{"compound": "tetragonal Ga5Mn2Nb", "space_group": "I4/mmm", "method": "r2SCAN meta-GGA", "bulk modulus [GPa]": 111}
{"compound": "Na3Ba2UO6", "space_group": "C2/m", "method": "r2SCAN+U shifted to the HSE06 gap", "refractive index at long wavelengths": 1.83, "electronic permittivity": 3.36, "refractive index at 589 nm": 1.87, "birefringence at long wavelengths": 0.084, "birefringence at 589 nm": 0.092, "Abbe number": 32}
{"compound": "orthorhombic Ca2Ge", "method": "r2SCAN meta-GGA", "calculated band gap [eV]": 0.60}
{"compound": "Cr4AlSiC2", "space_group": "P-6m2", "method": "r2SCAN meta-GGA", "states at the Fermi level per eV per atom of its element (Cr 3d)": 0.74, "states at the Fermi level per eV per atom of its element (Al 3p)": 0.056, "states at the Fermi level per eV per atom of its element (Si 3p)": 0.12, "states at the Fermi level per eV per atom of its element (C 2p)": 0.089}
{"compound": "orthorhombic TbCeSe2S", "space_group": "Cmcm", "method": "r2SCAN+rVV10", "mean Bader charge (Ce) [e]": 1.85, "mean Bader charge (Tb) [e]": 1.90, "mean Bader charge (Se) [e]": -1.23, "mean Bader charge (S) [e]": -1.28}
{"compound": "C18H20O8P2Pb", "space_group": "C2", "method": "HSE06 hybrid DFT", "calculated least direct gap [eV]": 5.17, "calculated band gap with spin-orbit coupling [eV]": 5.15, "calculated least direct gap with spin-orbit coupling [eV]": 5.17}
{"compound": "YCu2AlSi", "space_group": "I4mm", "method": "r2SCAN meta-GGA", "nearest neighbours (Cu–Si) [Å]": 2.36, "nearest neighbours (Cu–Al) [Å]": 2.42, "nearest neighbours (Y–Si) [Å]": 3.10}
{"compound": "Mg3CuGe2", "space_group": "Pnma", "method": "r2SCAN meta-GGA", "electrons per atom (filled shells, Cu 3d)": 9.8, "band centre from the Fermi level (filled shells, Cu 3d) [eV]": -3.69, "electrons per atom (filled shells, Ge 4s)": 1.7, "band centre from the Fermi level (filled shells, Ge 4s) [eV]": -8.54, "electrons per atom (filled shells, Ge 4p)": 4.1, "band centre from the Fermi level (filled shells, Ge 4p) [eV]": -2.61}
{"compound": "tetragonal MnBaGe", "space_group": "P4/nmm", "method": "r2SCAN meta-GGA", "plasma frequency [eV]": 0.63, "rms Fermi velocity [×10⁵ m/s]": 2.00, "resistivity times mean free path [×10⁻¹⁶ Ω m²]": 282, "lowest plasma frequency [eV]": 0.23, "highest plasma frequency [eV]": 0.75, "resistivity times mean free path along best axis [×10⁻¹⁶ Ω m²]": 200}
{"compound": "tetragonal In12AuBa2", "space_group": "P4/nbm", "method": "r2SCAN meta-GGA", "states at the Fermi level [per eV per atom]": 0.34}
{"compound": "Zn2InF8", "space_group": "P-1", "method": "r2SCAN+rVV10", "other spins edge below the valence band top [eV]": 0.34, "other spins edge above the conduction band bottom [eV]": 4.73}
{"compound": "orthorhombic VPaRbO4", "space_group": "Imma", "method": "r2SCAN+U", "field gradient Vzz (Rb) [×10²¹ V/m²]": 6.94, "field gradient's asymmetry (Rb)": 0.91, "quadrupole coupling size (Rb) [MHz]": 22.4, "highest NQR line (Rb) [MHz]": 12.6, "field gradient Vzz (V) [×10²¹ V/m²]": 2.07, "field gradient's asymmetry (V)": 0.88}
{"compound": "RbLiLa2Se4", "space_group": "Cmcm", "method": "r2SCAN+rVV10", "electron density of states mass [m_e]": 0.86, "effective density of conduction states at 300 K [per cm³]": 2e+19, "distance to the next conduction band [eV]": 0.00, "hole mass [m_e]": 1.4, "hole density of states mass [m_e]": 3.1, "effective density of valence states at 300 K [per cm³]": 1.4e+20}
{"compound": "Sr2MgPt2", "space_group": "Immm", "method": "r2SCAN meta-GGA", "elastic constant (C44) [GPa]": 24.4, "elastic constant (C55) [GPa]": 31.2, "elastic constant (C66) [GPa]": 35.1}
{"compound": "triclinic Ga3ZnCu", "space_group": "P-1", "method": "r2SCAN meta-GGA", "absorption of a small sphere in water (400 to 700 nm) [μm²/μm³]": 9.1, "absorption of a small sphere in water (700 to 1350 nm) [μm²/μm³]": 9.1}
{"compound": "orthorhombic NiPS", "space_group": "Pbcn", "method": "r2SCAN+rVV10", "energy above hull [meV/atom]": 3, "cohesive energy [eV/atom]": 4.31, "density [g/cm³]": 4.32}
{"compound": "C18H18GeSn", "space_group": "P-1", "method": "r2SCAN+rVV10", "electron density of states mass [m_e]": 3.7, "effective density of conduction states at 300 K [per cm³]": 1.8e+20, "distance to the next conduction band [eV]": 0.00, "hole mass [m_e]": 10, "hole density of states mass [m_e]": 11, "effective density of valence states at 300 K [per cm³]": 8.7e+20}
{"compound": "tetragonal Fe4MnHf5", "space_group": "P4/mmm", "method": "r2SCAN meta-GGA", "field gradient Vzz (Mn) [×10²¹ V/m²]": -0.69, "field gradient's asymmetry (Mn)": 0.00, "quadrupole coupling size (Mn) [MHz]": 5.50, "highest NQR line (Mn) [MHz]": 1.65}
{"compound": "Cs2NaVSe4", "space_group": "P21/m", "method": "r2SCAN+rVV10", "mean Bader charge (Cs) [e]": 0.80, "mean Bader charge (Na) [e]": 0.85, "mean Bader charge (V) [e]": 1.46, "mean Bader charge (Se) [e]": -0.98}
{"compound": "Gd3(SeO3)4F", "space_group": "P63mc", "method": "r2SCAN meta-GGA", "electrons per atom (filled shells, Gd 5d)": 1.1, "band centre from the valence band top (filled shells, Gd 5d) [eV]": -3.29, "electrons per atom (filled shells, Gd 4f)": 7.1, "band centre from the valence band top (filled shells, Gd 4f) [eV]": -2.57, "electrons per atom (filled shells, Se 4p)": 2.1, "band centre from the valence band top (filled shells, Se 4p) [eV]": -4.57}
{"compound": "MnIn2SnBr6", "space_group": "P21/c", "method": "r2SCAN+U+rVV10", "magnetic moment [μB/atom]": 0.00}
{"compound": "orthorhombic NiCoGe", "space_group": "Pnma", "method": "r2SCAN meta-GGA", "resistivity times mean free path along worst axis [×10⁻¹⁶ Ω m²]": 59.4}
{"compound": "Ni6SiSb", "space_group": "P4/mmm", "method": "r2SCAN meta-GGA", "remark": "metallic, and in good metals electrons carry most of the heat", "electronic thermal conductivity by Wiedemann Franz at 300 K (PBEsol) [W/(m K)]": 34, "bulk over shear modulus": 2.30, "longitudinal sound speed [km/s]": 6.03, "transverse sound speed [km/s]": 3.17, "mean sound speed [km/s]": 3.54, "Debye temperature [K]": 467, "minimum lattice thermal conductivity [W/(m K)]": 1.4}
{"compound": "Na2Sc2TiS6", "space_group": "C2/m", "method": "r2SCAN meta-GGA", "hole mass (along b) [m_e]": 0.37, "hole mass (along a) [m_e]": 0.47, "hole mass (normal to the ab plane) [m_e]": 14}
{"compound": "tetragonal VBa2S4", "space_group": "I4/mmm", "method": "r2SCAN meta-GGA", "magnetisation [T]": 0.068, "spin polarisation at Fermi level [%]": 97}
{"compound": "orthorhombic GaRh2Sr2", "space_group": "Immm", "method": "r2SCAN meta-GGA", "interband ε2 (3 eV)": 10, "interband ε2 (5 eV)": 4.0}
{"compound": "orthorhombic RuScB4", "space_group": "Cmmm", "method": "r2SCAN meta-GGA", "volume [Å³/atom]": 9.4}
{"compound": "tetragonal Cs3TaO8", "space_group": "I-42m", "method": "r2SCAN meta-GGA", "field gradient Vzz (Ta) [×10²¹ V/m²]": -26.0, "field gradient's asymmetry (Ta)": 0.00, "quadrupole coupling size (Ta) [MHz]": 1995, "highest NQR line (Ta) [MHz]": 427}
{"compound": "KNaHgBr4", "space_group": "P21/m", "method": "r2SCAN+rVV10", "formation energy [eV/atom]": -1.27}
{"compound": "tetragonal AlGa4Cu3Ca2", "space_group": "P-4m2", "method": "r2SCAN meta-GGA", "resistivity times mean free path along worst axis [×10⁻¹⁶ Ω m²]": 17.9}
{"compound": "trigonal ZrSc3C2Se2", "space_group": "P3m1", "method": "r2SCAN meta-GGA", "bulk modulus [GPa]": 132}
{"compound": "monoclinic TbBrCl2", "space_group": "C2/m", "method": "r2SCAN+rVV10", "formation energy [eV/atom]": -2.49}